First-principles data

Crystal  Space group  Case  Functional  Remark  ΔE_sub [eV]
hexagonal close-packed ruthenium  -  substitutional zirconium (Zr(Ru)), substituted fraction x = 1/36  HSE06  -  -0.40
HfNi2Si2  I4/mmm, no. 139  germanium substitutional on nickel (Ge(Ni)), substituted fraction x = 1/10  TM  doubtful: it includes the strain energy of another functional's geometry  1.99
BaRhCu2  R3m, no. 160  cesium substitutional on barium (Cs(Ba)), substituted fraction x = 1/8  vdW-DF3-opt2  doubtful: it includes the strain energy of another functional's geometry  1.69
In4AlP4As  I-4m2, no. 119  silicon substitutional on aluminum (Si(Al)), substituted fraction x = 1/5  PBEsol  doubtful  1.58
stannite CZTSe  -  scandium substitutional on copper (Sc(Cu)), substituted fraction x = 1/10  r2SCAN+D3(BJ)-ATM  -  -1.65
Ca4IrO6  R-3c, no. 167  yttrium substitutional on calcium (Y(Ca)) (8-fold site), substituted fraction x = 1/16  r2SCAN  -  -2.06
CdHg3STe3  Amm2, no. 38  indium substitutional on cadmium (In(Cd)), substituted fraction x = 1/4  r2SCAN+rVV10  -  0.56
PdSe (palladium(II) selenide)  P42/m, no. 84  zirconium substitutional on palladium (Zr(Pd)) (site 2 of 3), substituted fraction x = 1/16  SCAN+rVV10  doubtful: it includes the strain energy of another functional's geometry  -1.98
Sb4AsTe7  P-3m1, no. 164  germanium substitutional on arsenic (Ge(As)), substituted fraction x = 1/4  PET-OMAD-S (machine-learned potential)  doubtful: it includes the strain energy of another functional's geometry  -0.55
cubic indium arsenide  F-43m, no. 216  molybdenum substitutional on indium (Mo(In)), substituted fraction x = 1/16  LDA  doubtful  2.68
Ti5Al11  P4mm  Pb substituting for Al (site 7 of 7), 1 in 22  HSE06  -  1.67
anticotunnite magnesium silicide  -  gallium substitutional on silicon (Ga(Si)), substituted fraction x = 1/16  r2SCAN+SOC  doubtful: it includes the strain energy of another functional's geometry  0.20
W2Si  I4/mcm  Ga substituting for Si, 1 in 8  r2SCAN  -  1.22
Cu2O3 (copper(III) oxide)  Fdd2, no. 43  zinc substitutional on copper (Zn(Cu)), substituted fraction x = 1/12  MACE-MPA-0 (machine-learned potential)  -  -0.89
Pt5S5Se3Te2  P3m1, no. 156  iodine substitutional on selenium (I(Se)) (site 1 of 3), substituted fraction x = 1/9  rVV10  -  0.28
Cu2CdGeTe4  I-42m  Mo substituting for Cd, 1 in 5  r2SCAN  doubtful  2.39
Y2IrNi3As4  P-4m2, no. 115  lead substitutional on arsenic (Pb(As)) (site 1 of 3), substituted fraction x = 1/16  r2SCAN  -  1.95
Al2Ge2O7  P21/m  Si substituting for Ge (site 1 of 2), 1 in 8  LDA  doubtful: it includes the strain energy of another functional's geometry  -3.11
B1 scandium monoselenide  -  Na dopant on a Sc site, substitution level 1/16  HSE06  -  -0.25
ScTiNi4Al2  P4/mmm, no. 123  tantalum substitutional on titanium (Ta(Ti)), substituted fraction x = 1/4  HSE06  -  0.52
NiAs-type SnCu  -  aluminum substitutional on tin (Al(Sn)), substituted fraction x = 1/16  MACE-MPA-0 (machine-learned potential)  -  0.09
Pb2TiNbO6  Fm-3m, no. 225  aluminum substitutional on lead (Al(Pb)), substituted fraction x = 1/8  r2SCAN+SOC  -  0.74
Mg6Sn5Bi  C2/m  Sb substituting for Sn (site 3 of 3), 1 in 10  LDA  doubtful: it includes the strain energy of another functional's geometry  0.06
Zr5Ge4  P63/mcm  Nb substituting for Zr (8-fold site), 1 in 20  r2SCAN  -  0.37